DFT results

rev-vdW-DF2 gives the CH3CH2OH* → CH3CH2O* + H* step on the (0001) facet of Ru precovered with 1.3 DMBD per nm² (1.59 nm² cell, dmbd: 2,3-dimethylbutadiene) (remark: this method missed its lab check on clean surfaces' barriers) a transition-state energy relative to the adsorbed reactant of 0.68 eV and a reverse barrier referenced to the products adsorbed separately of 1.37 eV.